Simulation summary

With optB88-vdW//r²SCAN+rVV10, we obtain for the reaction C-H* + RuO4 → C-(RuO4·H)* at a full inhibitor layer of HCOOH (bound by HCOOH + OH* → CHO2* + H2O; 1.4 per nm²) on methylated amorphous SiO2 (a model of SiOCH), with 2.8 Si-CH3 and 1.4 OH per nm² (1.45 nm² cell) (remark: not checked against measurements; one patch of a glass that a learned potential made; the slab may have a lower form) an apparent activation energy relative to the separated reactants of 0.71 eV, an Ea from the adsorbed state of 1.34 eV, a transition-state destabilization by the inhibitor (positive if raised), inhibited minus uninhibited surface at their respective best sites of 0.03 eV and a reaction energy from the separated reactants to the adsorbed products of -1.10 eV.